According to r²SCAN+rVV10, Hf2Te3 (P21/m, no. 11) has a solar-weighted absorptance of an optically thick sample of 59 %, a visible light transmission (VLT) through a 10 nm film of 43 %, a hyperbolic bandwidth of 0.00 eV and a mean interband ε″ (800–2500 nm) of 23.